Calculations on a pair of neutral C and W atoms in vacuum (lowest-energy spin-unrestricted solution found) with scalar-relativistic r²SCAN yield a net number of unpaired spins at a separation of 0.5 Å of 0.00, a net number of unpaired spins at a separation of 0.6 Å of 2, a net number of unpaired spins at a separation of 0.7 Å of 2, a net number of unpaired spins at a separation of 0.8 Å of 2, a net number of unpaired spins at a separation of 0.9 Å of 4 and a net number of unpaired spins at a separation of 1.2 Å of 2.
With scalar-relativistic r²SCAN, we obtain for a pair of neutral Br and Cs atoms in vacuum (lowest-energy spin-unrestricted solution found) a net number of unpaired spins at a separation of 0.8 Å of 2, a net number of unpaired spins at a separation of 0.9 Å of 2, a net number of unpaired spins at a separation of 1 Å of 2, a net number of unpaired spins at a separation of 1.1 Å of 2, a net number of unpaired spins at a separation of 1.2 Å of 2 and a net number of unpaired spins at a separation of 1.3 Å of 2.
Calculations on a pair of neutral Ag and Te atoms in vacuum (lowest-energy spin-unrestricted solution found) with scalar-relativistic r²SCAN yield a net number of unpaired spins at a separation of 0.35 Å of 3, a net number of unpaired spins at a separation of 0.4 Å of 3, a net number of unpaired spins at a separation of 0.45 Å of 1, a net number of unpaired spins at a separation of 0.5 Å of 1, a net number of unpaired spins at a separation of 0.6 Å of 1 and a net number of unpaired spins at a separation of 0.7 Å of 1.
With scalar-relativistic PBE0, we obtain for a pair of neutral Y and Ru atoms in vacuum (lowest-energy spin-unrestricted solution found) (remark: unlike r2SCAN's) a net number of unpaired spins at a separation of 0.4 Å of 3 and a net number of unpaired spins at a separation of 0.45 Å of 1.
Calculations on an isolated pair of neutral In and Ba atoms (lowest electronic state found, spin-unrestricted) with scalar-relativistic LDA (remark: unlike r2SCAN's) yield a net number of unpaired spins at a separation of 0.35 Å of 1, a net number of unpaired spins at a separation of 0.6 Å of 3 and a net number of unpaired spins at a separation of 0.9 Å of 3.
Calculations on a pair of neutral Sb and Pt atoms in vacuum (lowest-energy spin-unrestricted solution found) with scalar-relativistic LDA (remark: unlike r2SCAN's) yield a net number of unpaired spins at a separation of 1.2 Å of 1.
Calculations on a pair of neutral Ag and Lu atoms in vacuum (lowest-energy spin-unrestricted solution found) with scalar-relativistic MP2 (remark: unlike r2SCAN's) yield a net number of unpaired spins at a separation of 1.6 Å of 0.00.
Calculations on a pair of neutral Rb and In atoms in vacuum (lowest-energy spin-unrestricted solution found) with scalar-relativistic r²SCAN yield a net number of unpaired spins at a separation of 0.7 Å of 2, a net number of unpaired spins at a separation of 0.8 Å of 2, a net number of unpaired spins at a separation of 0.9 Å of 2, a net number of unpaired spins at a separation of 1 Å of 2, a net number of unpaired spins at a separation of 1.1 Å of 2 and a net number of unpaired spins at a separation of 1.2 Å of 2.
Calculations on a pair of neutral K and Cr atoms in vacuum (lowest-energy spin-unrestricted solution found) with scalar-relativistic r²SCAN yield a net number of unpaired spins at a separation of 0.2 Å of 1, a net number of unpaired spins at a separation of 0.25 Å of 1, a net number of unpaired spins at a separation of 0.3 Å of 1, a net number of unpaired spins at a separation of 0.35 Å of 1, a net number of unpaired spins at a separation of 0.4 Å of 1 and a net number of unpaired spins at a separation of 0.45 Å of 1.
Calculations on a pair of neutral N and Cs atoms in vacuum (lowest-energy spin-unrestricted solution found) with scalar-relativistic r²SCAN (remark: spin-contaminated, so the true ground state's may differ) yield a net number of unpaired spins at a separation of 0.6 Å of 0.00.
With scalar-relativistic Hartree-Fock, we obtain for an isolated pair of neutral Ne and Nb atoms (lowest electronic state found, spin-unrestricted) (remark: unlike r2SCAN's) a net number of unpaired spins at a separation of 1.2 Å of 3.
With scalar-relativistic r²SCAN, we obtain for a pair of neutral Be and Xe atoms in vacuum (lowest-energy spin-unrestricted solution found) a net number of unpaired spins at a separation of 2.6 Å of 0.00, a net number of unpaired spins at a separation of 2.8 Å of 0.00, a net number of unpaired spins at a separation of 3 Å of 0.00, a net number of unpaired spins at a separation of 3.25 Å of 0.00, a net number of unpaired spins at a separation of 3.5 Å of 0.00 and a net number of unpaired spins at a separation of 3.75 Å of 0.00.
With scalar-relativistic CCSD(T), we obtain for an isolated pair of neutral He and Ba atoms (lowest electronic state found, spin-unrestricted) (remark: unlike r2SCAN's) a net number of unpaired spins at a separation of 0.1 Å of 0.00, a net number of unpaired spins at a separation of 0.2 Å of 0.00, a net number of unpaired spins at a separation of 0.25 Å of 0.00, a net number of unpaired spins at a separation of 0.3 Å of 0.00, a net number of unpaired spins at a separation of 0.7 Å of 0.00 and a net number of unpaired spins at a separation of 0.8 Å of 0.00.
Calculations on a pair of neutral Mo and Ru atoms in vacuum (lowest-energy spin-unrestricted solution found) with scalar-relativistic CCSD(T) (remark: unlike r2SCAN's) yield a net number of unpaired spins at a separation of 0.45 Å of 2 and a net number of unpaired spins at a separation of 0.5 Å of 2.
Calculations on an isolated pair of neutral Sn and Au atoms (lowest electronic state found, spin-unrestricted) with scalar-relativistic r²SCAN (remark: spin-contaminated, so the true ground state's may differ) yield a net number of unpaired spins at a separation of 0.6 Å of 1.
With scalar-relativistic r²SCAN, we obtain for an isolated pair of neutral Te and Hg atoms (lowest electronic state found, spin-unrestricted) a net number of unpaired spins at a separation of 1.6 Å of 0.00, a net number of unpaired spins at a separation of 1.8 Å of 0.00, a net number of unpaired spins at a separation of 2 Å of 0.00, a net number of unpaired spins at a separation of 2.2 Å of 0.00, a net number of unpaired spins at a separation of 2.4 Å of 0.00 and a net number of unpaired spins at a separation of 2.6 Å of 2.
Calculations on a pair of neutral N atoms in vacuum (lowest-energy spin-unrestricted solution found) with scalar-relativistic CCSD(T) (remark: unlike r2SCAN's) yield a net number of unpaired spins at a separation of 0.05 Å of 0.00 and a net number of unpaired spins at a separation of 0.25 Å of 0.00.
Calculations on a pair of neutral Tc and Pt atoms in vacuum (lowest-energy spin-unrestricted solution found) with scalar-relativistic Hartree-Fock (remark: unlike r2SCAN's) yield a net number of unpaired spins at a separation of 0.6 Å of 5, a net number of unpaired spins at a separation of 1 Å of 5 and a net number of unpaired spins at a separation of 1.2 Å of 3.
With scalar-relativistic PBE0, we obtain for a pair of neutral Lu and Os atoms in vacuum (lowest-energy spin-unrestricted solution found) (remark: unlike r2SCAN's) a net number of unpaired spins at a separation of 0.45 Å of 3 and a net number of unpaired spins at a separation of 0.5 Å of 3.
Calculations on an isolated pair of neutral La and Bi atoms (lowest electronic state found, spin-unrestricted) with scalar-relativistic LDA (remark: unlike r2SCAN's) yield a net number of unpaired spins at a separation of 0.7 Å of 4 and a net number of unpaired spins at a separation of 2.2 Å of 0.00.
Calculations on a pair of neutral Ar and Ru atoms in vacuum (lowest-energy spin-unrestricted solution found) with scalar-relativistic ωB97M-V (remark: unlike r2SCAN's) yield a net number of unpaired spins at a separation of 0.4 Å of 0.00, a net number of unpaired spins at a separation of 1 Å of 0.00 and a net number of unpaired spins at a separation of 2.2 Å of 2.
With scalar-relativistic r²SCAN, we obtain for a pair of neutral Y and Pb atoms in vacuum (lowest-energy spin-unrestricted solution found) a net number of unpaired spins at a separation of 1.5 Å of 1, a net number of unpaired spins at a separation of 1.6 Å of 1, a net number of unpaired spins at a separation of 1.8 Å of 1, a net number of unpaired spins at a separation of 2 Å of 1 and a net number of unpaired spins at a separation of 2.2 Å of 1.
With scalar-relativistic ωB97M-V, we obtain for an isolated pair of neutral Ga and Cs atoms (lowest electronic state found, spin-unrestricted) (remark: unlike r2SCAN's) a net number of unpaired spins at a separation of 0.35 Å of 2 and a net number of unpaired spins at a separation of 0.4 Å of 2.
Calculations on a pair of neutral Ca and Ti atoms in vacuum (lowest-energy spin-unrestricted solution found) with scalar-relativistic r²SCAN yield a net number of unpaired spins at a separation of 1.2 Å of 4, a net number of unpaired spins at a separation of 1.3 Å of 4, a net number of unpaired spins at a separation of 1.4 Å of 4, a net number of unpaired spins at a separation of 1.5 Å of 4, a net number of unpaired spins at a separation of 1.6 Å of 4 and a net number of unpaired spins at a separation of 1.8 Å of 4.